Calculations on TaScBa$_2$O$_6$ [P4/mmm] with PET-OMat-S (machine-learned potential) yield a volume per atom of 14 A^3/atom.
With PBE0@PBE, we obtain for layered lithium niobite (+2% biaxial strain in the (0001) plane) a calculated energy band gap of 3.0 eV.
With GGA-PBEsol, we obtain for ordered Mg$_{0.5}$Hg$_{0.5}$S [R3m] an electron effective mass of 0.10 m_0.
With revTPSS, we obtain for Ti$_3$LaSi$_4$ [Pm] (-3.6% biaxial strain in the (010) plane, other dimensions held) a calculated energy band gap of 0.0 eV.